DFT-PBEsol gives a (11-20) film of ZnAlPS (about 13 Å thick (on the ordered crystal's own axes), with N for the outermost P) an average nearest-neighbor distance ⟨d_NN⟩ of 2.185 angstrom, an out-of-plane distance between the outermost atoms of 11.48 angstrom and a nearest-neighbour separation between a substitutional atom and the host film of 1.805 angstrom. DFT-r2SCAN gives a (10-10)-oriented MnCuGa surface in P-62m (film thickness 20.1 Å) an average nearest-neighbor distance ⟨d_NN⟩ of 2.535 angstrom, a slab thickness between the outermost nuclei of 18.60 angstrom and a shortest interatomic contact of 2.467 angstrom. DFT-r2SCAN gives a (110)-oriented B2 ScAg surface in Pm-3m (film thickness 14.4 Å) an average nearest-neighbor distance ⟨d_NN⟩ of 2.889 angstrom, a slab thickness between the outermost nuclei of 12.10 angstrom and a shortest interatomic contact of 2.841 angstrom. DFT-HSE06 gives a (100)-oriented InGa2As3 surface in C2 (film thickness 6.1 Å) an average nearest-neighbor distance ⟨d_NN⟩ of 2.480 angstrom, a slab thickness between the outermost nuclei of 4.498 angstrom and a shortest interatomic contact of 2.423 angstrom. DFT-r2SCAN predicts that a (110)-oriented ordered RhIn0.2Al0.8 surface in P4/mmm (film thickness 8.4 Å) has an average nearest-neighbor distance ⟨d_NN⟩ of 2.562 angstrom, a slab thickness between the outermost nuclei of 7.021 angstrom and a shortest interatomic contact of 2.504 angstrom. DFT-PBEsol gives a (010)-oriented MnFe2Ga surface in Immm (film thickness 6.0 Å) an average nearest-neighbor distance ⟨d_NN⟩ of 2.411 angstrom, a slab thickness between the outermost nuclei of 4.327 angstrom and a shortest interatomic contact of 2.345 angstrom. DFT-HSE06 predicts that a (100)-oriented Sr2In2O5 surface in C2/m (film thickness 19.2 Å) has an average nearest-neighbor distance ⟨d_NN⟩ of 2.218 angstrom, a slab thickness between the outermost nuclei of 17.22 angstrom and a shortest interatomic contact of 2.087 angstrom. DFT-r2SCAN predicts that a (010)-oriented CoCu3 surface in C2/m (film thickness 4.9 Å) has an average nearest-neighbor distance ⟨d_NN⟩ of 2.421 angstrom, a slab thickness between the outermost nuclei of 3.629 angstrom and a shortest interatomic contact of 2.347 angstrom. DFT-HSE06 gives a (11-20)-oriented ordered In0.5Al0.5As surface in P3m1 (film thickness 16.6 Å) an average nearest-neighbor distance ⟨d_NN⟩ of 2.492 angstrom, a slab thickness between the outermost nuclei of 15.31 angstrom and a shortest interatomic contact of 2.415 angstrom. DFT-r2SCAN predicts that a (010)-oriented VCr surface in Cmmm (film thickness 4.1 Å) has an average nearest-neighbor distance ⟨d_NN⟩ of 2.361 angstrom, a slab thickness between the outermost nuclei of 2.120 angstrom and a shortest interatomic contact of 2.249 angstrom. DFT-PBEsol gives a (100) surface slab of Hf2Co2In (thickness ≈ 7 Å, indices referred to the ordered cell, Ni substituted for the outermost Co) an average nearest-neighbor distance ⟨d_NN⟩ of 2.529 angstrom, an out-of-plane distance between the outermost atoms of 5.498 angstrom and a nearest-neighbour separation between a substitutional atom and the host film of 2.521 angstrom. DFT-HSE06 gives a (010)-oriented K2CuNbSe4 surface in Fddd (film thickness 6.7 Å) an average nearest-neighbor distance ⟨d_NN⟩ of 2.601 angstrom, a slab thickness between the outermost nuclei of 5.314 angstrom and a shortest interatomic contact of 2.384 angstrom. DFT-r2SCAN gives a (010)-oriented Ag5Al surface in Cmmm (film thickness 18.1 Å) an average nearest-neighbor distance ⟨d_NN⟩ of 2.815 angstrom, a slab thickness between the outermost nuclei of 16.03 angstrom and a shortest interatomic contact of 2.772 angstrom. DFT-HSE06 gives a (110)-oriented Fr2KYBr6 surface in Fm-3m (film thickness 8.2 Å) an average nearest-neighbor distance ⟨d_NN⟩ of 3.014 angstrom, a slab thickness between the outermost nuclei of 7.288 angstrom and a shortest interatomic contact of 2.717 angstrom. DFT-r2SCAN gives a (110)-oriented Sc5SiS4 surface in I4/m (film thickness 5.8 Å) an average nearest-neighbor distance ⟨d_NN⟩ of 2.525 angstrom, a slab thickness between the outermost nuclei of 4.881 angstrom and a shortest interatomic contact of 2.449 angstrom. DFT-r2SCAN gives a (11-20)-oriented Ge6SiC surface in R3m (film thickness 5.7 Å) an average nearest-neighbor distance ⟨d_NN⟩ of 2.237 angstrom, a slab thickness between the outermost nuclei of 4.853 angstrom and a shortest interatomic contact of 1.550 angstrom. DFT-r2SCAN gives a (111)-oriented Ti6Sn2O surface in Fm-3m (film thickness 9.5 Å) an average nearest-neighbor distance ⟨d_NN⟩ of 2.278 angstrom, a slab thickness between the outermost nuclei of 7.757 angstrom and a shortest interatomic contact of 2.055 angstrom. DFT-r2SCAN predicts that a (001)-oriented PdPtAs4 surface in P21/c (film thickness 12.0 Å) has an average nearest-neighbor distance ⟨d_NN⟩ of 2.436 angstrom, a slab thickness between the outermost nuclei of 10.31 angstrom and a shortest interatomic contact of 2.413 angstrom. DFT-HSE06 gives a (010)-oriented wolframite-type magnesium molybdate surface (film thickness 5.7 Å) an average nearest-neighbor distance ⟨d_NN⟩ of 1.807 angstrom, a slab thickness between the outermost nuclei of 4.389 angstrom and a shortest interatomic contact of 1.743 angstrom. DFT-r2SCAN predicts that a (010)-oriented Zr5NbC6 surface in C2/m (film thickness 4.9 Å) has an average nearest-neighbor distance ⟨d_NN⟩ of 2.245 angstrom, a slab thickness between the outermost nuclei of 3.089 angstrom and a shortest interatomic contact of 2.218 angstrom. DFT-r2SCAN gives a (001)-oriented Mg2PdSn2 surface in I41/amd (film thickness 9.8 Å) an average nearest-neighbor distance ⟨d_NN⟩ of 2.751 angstrom, a slab thickness between the outermost nuclei of 8.039 angstrom and a shortest interatomic contact of 2.712 angstrom. DFT-r2SCAN predicts that a (100)-oriented Zr3FeCu surface in C2/m (film thickness 7.8 Å) has an average nearest-neighbor distance ⟨d_NN⟩ of 2.501 angstrom, a slab thickness between the outermost nuclei of 6.876 angstrom and a shortest interatomic contact of 2.282 angstrom. DFT-HSE06 predicts that a (110)-oriented ordered PbS0.25Se0.5Te0.25 surface in P4/mmm (film thickness 15.4 Å) has an average nearest-neighbor distance ⟨d_NN⟩ of 2.948 angstrom, a slab thickness between the outermost nuclei of 12.96 angstrom and a shortest interatomic contact of 2.778 angstrom. HSE06+D3 gives a freestanding sheet of nickel(IV) oxide (NiO2) in R-3m (1 monolayer) an average nearest-neighbor distance ⟨d_NN⟩ of 1.847 angstrom, an out-of-plane distance between the outermost atoms of 1.871 angstrom and a unit-cell parameter a of 2.758 angstrom.